DFT results

1. zinc blende aluminum monophosphide (space group F$\bar{4}$3m, cubic), Pt$_{\mathrm{i}}$: DD-RSH-CAM shortest Pt–P separation, defect charge +2 2.17 Å, shortest Pt–P separation, defect charge +1 2.32 Å, shortest Pt–P separation, defect charge 0 2.38 Å
2. cubic Ga$_{3}$AlP$_{4}$ (space group P$\bar{4}$3m, cubic), Pt$_{\mathrm{Ga}}$, ordered alloy: hybrid DFT (HSE06) shortest Pt–P separation, defect charge -3 2.31 Å, Δr(Pt) from the lattice site, q = -3 0.01 Å